First-principles data

In2AlP2As (Cm), neutral In-on-Al antisite, 36-atom cell by GGA-PBEsol -> calculated largest gap near E<sub>F</sub> 0.844 eV, calculated energy gap between occupied and unoccupied states 0.844 eV
(110) AgCoY<sub>2</sub> surface (P4/mmm, No. 123), thickness t = 7.1 Å by MACE-MPA-0 (machine-learned potential) -> surface energy 0.96 J/m²
VNb<sub>2</sub>TaN<sub>4</sub> (P3m1, No. 156) by GGA-PBEsol -> density of states within about 0.2 eV of the Fermi energy 0.137 states/eV per atom, G<sub>H</sub> 235.7 GPa, Young's modulus (Voigt–Reuss–Hill average) 575.2 GPa, elastic constant C<sub>11</sub> 616.7 GPa, elastic constant C<sub>12</sub> 213.3 GPa, elastic constant C<sub>13</sub> 150.6 GPa
brownmillerite-type dicalcium aluminate, Pd<sub>Ca</sub> center, 1 out of 8 by HSE -> length of lattice vector a 14.30 angstrom, b 5.410 angstrom, unit cell dimension c 5.239 angstrom, average of the 7 shortest interatomic distances from the doping site 2.393 angstrom, change in average atomic volume -0.225 %
Zr4Ru (I4/m) by GGA-PBEsol -> mean atomic volume 19.9 Å³/atom
Ni<sub>5</sub>Co<sub>3</sub> (P2/m, No. 10) by SevenNet-l3i5 (machine-learned potential) -> mean atomic volume 10.7 Å³/atom
(100) AgRbH<sub>2</sub>Br<sub>4</sub> surface (I222, No. 23), thickness t = 9.2 Å by GGA-PBEsol -> ionization energy 5.61 eV
Al<sub>3</sub>Cu<sub>4</sub>W, thin (110)-oriented layer, ca. 8 Å thick, outermost aluminum exchanged for tantalum by rev-vdW-DF2 -> workfunction 4.47 eV
HfY<sub>2</sub>MgO<sub>6</sub> (P2<sub>1</sub>/c, No. 14), neutral V<sub>O</sub> center (site 3 of 3), 40-atom cell, chemical potentials of the pure elements by SevenNet-l3i5 (machine-learned potential) -> formation energy E<sub>f</sub> 7.49 eV
Sc<sub>2</sub>Sr<sub>3</sub>O<sub>5</sub>Te (P4/mmm, No. 123) by MGGAC -> calculated largest gap near E<sub>F</sub> 3.136 eV, calculated energy gap between occupied and unoccupied states 3.136 eV
(010) Sc<sub>3</sub>As<sub>2</sub> surface (Pnma, No. 62), thickness t = 3.9 Å by GGA-PBEsol -> workfunction 3.35 eV
Hf<sub>3</sub>Ge<sub>2</sub> (P4/mbm, No. 127) by MS1 -> density of states within about 0.2 eV of the Fermi energy 0.704 states/eV per atom
AuLa<sub>5</sub> (P4/mmm, No. 123), Zr<sub>La</sub> center (next to 12 La), 1 out of 20 by MS0 -> substitution energy 0.44 eV
(110) InCuPdHf surface (F-43m, No. 216), thickness t = 9.1 Å by GGA-PBEsol -> surface energy 1.68 J/m²
(10-11) nickel surface (R-3m, No. 166), thickness t = 10.5 Å by HISS -> calculated bandgap energy 0.00 eV [experimental value: bulk Ni (Fm-3m): band gap 0 eV (a metal, no gap)]
Bi<sub>2</sub>SbGaTe<sub>6</sub> (Pm, No. 6), ultrathin sheet, N = 2 layers by HSE (remark: doubtful) -> conduction band minimum below the vacuum level 4.82 eV
(010) ordered Cd<sub>0.75</sub>Zn<sub>0.25</sub>S<sub>0.5</sub>Se<sub>0.5</sub> surface (Amm2, No. 38), thickness t = 15.8 Å by LDA -> ionization energy 5.08 eV
ordered In<sub>0.125</sub>Ga<sub>0.375</sub>Al<sub>0.5</sub>P (P1, No. 1), Pb<sub>Ga</sub> center (site 2 of 3), 1 out of 6 by HSE -> calculated largest gap near E<sub>F</sub> 1.168 eV, calculated energy gap between occupied and unoccupied states 0.000 eV
(100) AuBa surface (Pnma, No. 62), thickness t = 16.5 Å by GGA-PBEsol -> surface energy 0.62 J/m²
YScZnIn (F-43m) by PET-OMat-S (machine-learned potential) -> G<sub>H</sub> 27.81 GPa, Young's modulus (Voigt–Reuss–Hill average) 72.86 GPa, elastic constant C<sub>11</sub> 76.55 GPa, elastic constant C<sub>12</sub> 57.58 GPa, elastic constant C<sub>44</sub> 54.98 GPa, isotropic Poisson ratio (VRH) 0.310
Cd<sub>4</sub>Mg<sub>2</sub>S<sub>3</sub>Se<sub>3</sub> (P3m1, No. 156), neutral V<sub>Se</sub> center (next to 3 Cd and 1 Mg), 48-atom cell, chemical potentials of the pure elements by HSE (remark: doubtful: it includes the strain energy of another functional's geometry) -> formation energy E<sub>f</sub> 3.18 eV
(001) magnesium orthosilicate surface (Fddd, No. 70), thickness t = 13.5 Å by AM05 -> conduction band minimum below the vacuum level 3.10 eV
Fe<sub>5</sub>B<sub>2</sub>Si (I4/mcm, No. 140), Be<sub>Si</sub> center, 1 out of 4 by MACE-MPA-0 (machine-learned potential) -> substitution energy 0.66 eV
OsRb<sub>2</sub>F<sub>2</sub>Br<sub>4</sub> (C2/m, No. 12), S<sub>F</sub> center, 1 out of 8 by r2SCAN+D3(BJ)-ATM (remark: doubtful) -> calculated largest gap near E<sub>F</sub> 0.424 eV